DFT results

Calculations on [PbCl$_{2}$(OH)(H$_{2}$O)]- (solvent: water) (singlet seesaw complex) with B3LYP-D4/C-PCM with 12 explicit outer waters yield an average lead–chlorine bond length of 2.891 Å, a Pb–O(H) bond length (avg.) of 2.267 Å, an average Pb–OH₂ bond length of 2.612 Å, a total number of HBs donated to the outer solvating waters of 3 and a number of H-bonds accepted by the solute from the outer waters of 6.